compound & space group & functional & result \\
\hline
elpasolite FeNaRb$_{2}$F$_{6}$ & - & r2SCAN+U & average on-site plus induced spin moment μ$_{s}$ per Fe 5 μ_B \\
Ga$_{5}$Zn$_{4}$Mg$_{2}$ & Immm, #71 & r2SCAN meta-GGA & volume-normalized absorption cross section of a small nanosphere in water (400–700 nm) 5.0 μm²/μm³; volume-normalized absorption cross section of a small nanosphere in water (700–1350 nm) 1.3 μm²/μm³ \\
ordered Hg$_{0.5}$Zn$_{0.5}$Te & R3m, #160 & r2SCAN+rVV10 & shear modulus G 17.7 GPa; Young's modulus 47.2 GPa; negative ratio of transverse to axial strain 0.33; ρ 6.91 g/cc; bulk modulus B 46.8 GPa; universal anisotropy factor A$_{U}$ 0.91 \\
USr$_{2}$Li$_{3}$Se$_{6}$ & C2/m, #12 & HSE06 hybrid DFT & calculated lowest direct bandgap 2.23 eV \\
La$_{2}$NiMnO$_{6}$ (lanthanum nickel manganese oxide) & Fm$\bar{3}$m, #225 & r2SCAN+U & energy above the hull (EAH) 34 meV/atom; ρ 7.05 g/cc \\
Au$_{6}$SrGe$_{3}$ & R3, #146 & r2SCAN meta-GGA & Au 5d electron count per atom (filled states) 9.7; normalized first moment of the occupied Au 5d projected density of states about E$_{F}$ -4.84 eV; Ge 4s electron count per atom (filled states) 1.7; normalized first moment of the occupied Ge 4s projected density of states about E$_{F}$ -8.66 eV; Ge 4p electron count per atom (filled states) 3.0; normalized first moment of the occupied Ge 4p projected density of states about E$_{F}$ -3.69 eV \\
Sc$_{6}$CuSe$_{5}$ & C2/m, #12 & r2SCAN meta-GGA & E$_{form}$ -1.6 eV/atom \\
Dy5NiPb3 & P63/mcm & r2SCAN meta-GGA & single-crystal elastic constant C11 129 GPa; single-crystal elastic constant C12 48.9 GPa; single-crystal elastic constant C13 38.0 GPa; single-crystal elastic constant C33 86.7 GPa; single-crystal elastic constant C44 34.9 GPa \\